LaRuFeP2 (I-4m2), (100)-oriented surface, d_slab = 5.9 Å by r2SCAN -> work function Φ 4.15 eV
CdZnS2 (P-4m2), (100)-oriented surface, d_slab = 17.7 Å by LDA -> E_vac − E_VBM 5.97 eV
KNa2P (Pmmn), (010)-oriented surface, d_slab = 16.0 Å by PBEsol+D3(BJ)-ATM -> surface energy γ 0.56 J m-2
Al2B6P2Sb5As (Cm) by r2SCAN -> average volume per atom 18.3 A^3/atom
Y2I3 (C2/m), Ti_Y (9-fold site), substituted fraction x = 1/12 by HSE06+D3(BJ) -> substitution energy E_sub 1.56 eV
Ca4GeS5 (I4), (100)-oriented surface, d_slab = 4.4 Å by r2SCAN -> E_vac − E_VBM 4.41 eV
Hf4ZrCo5 (P4/mmm), (110)-oriented surface, d_slab = 4.4 Å by PBEsol+DMFT -> highest long-lived on-site d-electron moment in the paramagnetic (PM) phase 0.119 μ_B, max. instantaneous d moment 1.428 μ_B, quasiparticle mass enhancement 1/Z 1.179
mitrofanovite Pt3Te4 (R-3m) by r2SCAN -> average DOS within approximately ±0.2 eV of the Fermi level 0.307 states/eV per atom
Pt3S4Te2 (C2/m), (110)-oriented surface, d_slab = 11.3 Å by PBEsol -> work function Φ 5.05 eV
Mg4PdAu2 (R-3m), (0001) surface, 14.6 Å film by PBEsol -> average DOS within approximately ±0.2 eV of the Fermi level 0.370 states/eV per atom
TiTaWAl (P4mm) by optB88-vdW -> calculated band gap Eg 0.00 eV
Ba2Pt3PdZn4 (P-4m2) by r²SCAN+SOC -> average DOS within approximately ±0.4 eV of the Fermi level 0.322 states/eV per atom
SrSnF6 (Fm-3m) by PBEsol -> average volume per atom 20.9 A^3/atom
CdHg4S2Se3 (Imm2), (100)-oriented surface, d_slab = 8.5 Å by r2SCAN -> EA 4.73 eV
WMo (Fd-3m), (111)-oriented surface, d_slab = 3.6 Å by r2SCAN -> work function Φ 4.21 eV
Fe3Ge (Pm-3m), Ag substituting for Ge, 25% Ag by LDA -> average DOS within approximately ±0.4 eV of the Fermi level 0.670 states/eV per atom, electron spin polarization in an energy window around EF -43.38 %, total spin magnetic moment of the cell 27.56 μ_B, largest on-site spin moment 2.343 μ_B